Within r2SCAN on r2SCAN+rVV10 geometries, a free-standing (112) film of 8 cation layers cut from tetragonal (P42/nmc) ZrO2 (indexed on a 3.6 × 3.6 × 5.2 Å cell, with 3 HF taken up on each face per 37 Å² cell) (remark: not checked against measurements; it may have no barrier to the lower form; only metastable) is found to have a surface energy σ (mean of both faces, relative to the crystal and free HF at 0 K) of -1.06 J m-2, an energy above the monoclinic bulk (space group P21/c), with HF referenced to the free molecule at 0 K of -227.5 meV per cation and an average adsorption energy E_ads per HF molecule, referenced to the clean slab (negative if favourable) of -2.137 eV. Within r2SCAN on r2SCAN+rVV10 geometries, an unsupported (100) nanosheet comprising 2 cationic layers of m-HfO2 (P21/c) (bare surfaces) (remark: not checked against measurements) is found to have a surface energy σ (mean of both faces) of 1.83 J m-2, a ΔE_tot w.r.t. the bulk P21/c phase of 1551.3 meV per cation and a vacuum-level difference ΔE_vac between the two sides (absolute value) of 0.00 eV. an unsupported (-111) nanosheet comprising 5 cationic layers of m-Hf0.5Zr0.5O2 (P21/c) (Hf/Zr alternating plane by plane, after adsorption of 3 HCl per side per 44 Å² cell) was studied in LDA on r2SCAN+rVV10 geometries (remark: not checked against measurements), where its surface energy σ (mean of both faces, relative to the crystal and free HCl at 0 K) equals -0.53 J m-2, its energy above the monoclinic bulk (space group P21/c), with HCl referenced to the free molecule at 0 K equals -146.7 meV per cation and its average adsorption energy E_ads per HCl molecule, referenced to the clean slab (negative if favourable) equals -1.716 eV.